DFT results

At the MACE-MPA-0 (machine-learned potential) level, CaF2-type nickel disilicide (+1.2% uniaxial strain along [001]) shows a strain energy of 0.702 meV per atom and a uniaxial normal stress (compression negative) of 1.389 GPa.
At the PET-OMat-S (machine-learned potential) level, CuPt-ordered InAs0.5Sb0.5 (+1.6% biaxial strain in the (11-20) plane, other dimensions held) shows a strain energy of 5.204 meV per atom and an average in-plane stress (σxx + σyy)/2 (tensile > 0) of 1.478 GPa.